Simulation summary

Crystal	System	Method	Remark	Result
P-doped amorphous SiO2 (PSG) with eight Si atoms for every P atom (simulation cell Si$_{32}$P$_4$O$_{74}$)	reaction P-O + H2O → P-OH + H-O of one molecule with one P-O bond, at one 1.56 Å bond picked for a low transition state, with the attacked P bonded to 4 O, and the leaving O to 1 P and 1 Si at an angle of 153° to the bond, with the molecule beside it, before it reacts	r2SCAN+rVV10	the glass is a bond-switching model	net Bader charge of the phosphorus atom under attack 3.78 e; AIM charge on the departing oxygen atom -1.61 e; net Bader charge on the reacting molecule's O -1.29 e; AIM charge on the hydrogen atom being transferred 0.65 e
borophosphosilicate glass (Si$_{28}$B$_6$P$_4$O$_{75}$, B:P:Si = 3:2:14)	reaction P-O + H2 → P-H + H-O of one molecule with one P-O bond, at one 1.56 Å bond picked for a low transition state, with the attacked P bonded to 4 O, and the leaving O to 1 P and 1 Si at an angle of 152° to the bond, before the molecule comes	r2SCAN+rVV10	the glass is a bond-switching model	net Bader charge of the phosphorus atom under attack 3.77 e; AIM charge on the departing oxygen atom -1.61 e